r²SCAN+rVV10 gives CoNbO$_{4}$ (C2/m) a bulk modulus B$_{0}$ of 200 GPa.
HSE gives K2NiF4-type Ba$_{2}$ZrO$_{4}$ (temperature: 300) a HSE06 BTE lattice thermal conductivity κ$_{L}$ in the best-conducting direction at 300 K of 3.53 W m⁻¹ K⁻¹, an isotropic average of κ$_{l}$ at 300 K in the absence of isotopic disorder (HSE06 Boltzmann transport calculation) of 3.23 W m⁻¹ K⁻¹, a Γ$_{4ph}$/Γ$_{total}$ of heat-carrying modes (300 K, BTE, HSE06) of 21.3 %, a phonon MFP at 50% of cumulative κ$_{L}$ at 300 K from the HSE06 Boltzmann transport equation of 6.5 nm, a κ$_{L}$ along a at 300 K (HSE06, BTE) of 3.53 W m⁻¹ K⁻¹ and a HSE06 phonon thermal conductivity in the b direction at 300 K from Boltzmann transport theory of 3.53 W m⁻¹ K⁻¹.
r²SCAN predicts that FeTiTe (F$\bar{4}$3m) has a density of 7.71 g/cm^3, a decomposition energy (negative if stable) of 153 meV/atom and a cohesive energy E$_{c}$ of 4.28 eV/atom.
r²SCAN+rVV10 predicts that ZrTi$_{2}$Bi (P4$_{2}$/mmc) has a computed band-gap energy of 0.00 eV.
r²SCAN gives RuBe$_{4}$ (Cmcm) a magnetic moment of 0.00 μ_B/atom.
r²SCAN predicts that Sc3SbTe3 (Pm-3m) (temperature: 300) (remark: without scattering by electrons; metallic, and in good metals electrons carry most of the heat; the lattice part leaves out scattering by electrons, so may be too high) has a phonon thermal conductivity κ$_{ph}$ in the direction where it is highest, from the Boltzmann equation with r2SCAN at 300 K of 7.29 W m⁻¹ K⁻¹, a κ$_{L}$ (avg., isotopically pure, 300 K, r2SCAN-BTE) of 7.46 W m⁻¹ K⁻¹, a BTE-calculated LTC along the a axis at 300 K using r2SCAN of 7.29 W m⁻¹ K⁻¹, a κ$_{lat}$,b (300 K, BTE, r2SCAN) of 7.29 W m⁻¹ K⁻¹ and a κ$_{L}$ along c at 300 K (r2SCAN-BTE) of 7.29 W m⁻¹ K⁻¹.
Boltzmann equation in r²SCAN+rVV10 gives AgMgGaTe$_{3}$ (Cm) a ratio of coherence conductivity κ$_{c}$ to total lattice thermal conductivity κ$_{L}$ at 300 K (BTE with the r2SCAN functional) of 3.11 %, a lattice thermal conductivity anisotropy ratio κ$_{max}$/κ$_{min}$ at 300 K (BTE, r2SCAN) of 1.50, a r2SCAN BTE phonon thermal conductivity κ$_{ph}$ in the direction of poorest heat conduction at 300 K of 1.68 W m⁻¹ K⁻¹, a mode-averaged phonon linewidth normalized by frequency at 300 K in r2SCAN with van der Waals corrections of 2.6 % and a κ$_{l}$,avg (300 K, phonon BTE, r2SCAN) of 1.98 W m⁻¹ K⁻¹.
r²SCAN+rVV10 gives the (102) surface of Ca3PbSe4 (Pmmm) a valence band maximum below the vacuum level of 4.47 eV.
r²SCAN predicts that the (112) surface of Pr2Rh2Cu (C2/c) has a work function of 3.14 eV.
r²SCAN+rVV10 gives a (0 0 1) slab of Ho$_{2}$Mg (Cmcm) a work function of 3.56 eV.
r²SCAN gives Ru$_{3}$Si (P4/mmm) a bulk modulus B$_{0}$ of 304 GPa.
r²SCAN gives CaMg$_{2}$Bi$_{2}$ (P$\bar{3}$m1) a shear modulus G of 26 GPa and a Young's modulus of 64 GPa.
r²SCAN+rVV10 gives MgRhP (P2$_{1}$/c) a cell volume per atom of 15.1 Å^3/atom.
r²SCAN predicts that BaLa$_{2}$O$_{2}$ (P$\bar{3}$m1) has a ΔH$_{f}$ of -2.22 eV/atom.
r²SCAN predicts that Zn$_{5}$Te$_{4}$S (I$\bar{4}$) (temperature: 300) has a phonon thermal conductivity κ$_{ph}$ in the direction where it is highest, from the Boltzmann equation with r2SCAN at 300 K of 10.11 W m⁻¹ K⁻¹, a κ$_{L}$ (avg., isotopically pure, 300 K, r2SCAN-BTE) of 10.24 W m⁻¹ K⁻¹, a four-phonon (4ph) share of scattering among the phonons responsible for heat transport at 300 K from the Peierls–Boltzmann equation in r2SCAN of 14.8 %, a phonon mean-free-path at a normalised accumulated thermal conductivity of 0.5 at 300 K (Peierls–Boltzmann equation, r²SCAN) of 170.1 nm, a BTE-calculated LTC along the a axis at 300 K using r2SCAN of 10.11 W m⁻¹ K⁻¹ and a κ$_{lat}$,b (300 K, BTE, r2SCAN) of 10.11 W m⁻¹ K⁻¹.
r²SCAN predicts that SrNiIn$_{4}$ (Cmcm) has an electrical resistivity at 300 K of 16.8 μΩ cm.
GGA-PBEsol gives a (0 2 1) slab of ZrRhCu (Cmcm) a surface energy γ of 1.95 J/m^2.
HSE predicts that LaBO$_{3}$ (Pnma) has a κ$_{L}$ along a at 300 K (HSE06, BTE) of 3.30 W m⁻¹ K⁻¹, a HSE06 phonon thermal conductivity in the b direction at 300 K from Boltzmann transport theory of 3.17 W m⁻¹ K⁻¹, a lattice thermal conductivity along the c axis at 300 K (BTE, HSE06) of 3.31 W m⁻¹ K⁻¹, a phonon MFP at 50% of cumulative κ$_{L}$ at 300 K from the HSE06 Boltzmann transport equation of 14.5 nm, an isotropic average of κ$_{l}$ at 300 K in the absence of isotopic disorder (HSE06 Boltzmann transport calculation) of 3.57 W m⁻¹ K⁻¹ and a Γ$_{4ph}$/Γ$_{total}$ of heat-carrying modes (300 K, BTE, HSE06) of 7.9 %.
r²SCAN gives the (110) surface of Rh2HfSi (Fm-3m) a surface energy γ of 1.31 J/m^2.
HSE gives Nb$_{2}$O$_{3}$ (C2/c) a density of 6.97 g/cm^3 and a decomposition energy (negative if stable) of 65 meV/atom.
r²SCAN gives Nb5Se2 (I4/mmm) a spectral bandwidth of optical hyperbolicity of 0.00 eV, a chroma in the L*a*b* color space of 7, a CIE L* of 76, a red–green coordinate a* of 4, a b* value of 6 and a lowest principal plasma energy of 2.14 eV.
r²SCAN predicts that the (100) surface of CaGa5O8 (F-43m) (remark: perhaps lowered by a distortion) has a surface energy γ of 0.42 J/m^2.
r²SCAN+rVV10 predicts that RbSbF$_{6}$ (R$\bar{3}$) has a shear modulus G of 13 GPa and a Young's modulus of 32 GPa.
r²SCAN+rVV10 gives a (0 2 1) slab of Cu$_{2}$HgGeTe$_{3}$S (Cm) a surface energy γ of 0.50 J/m^2.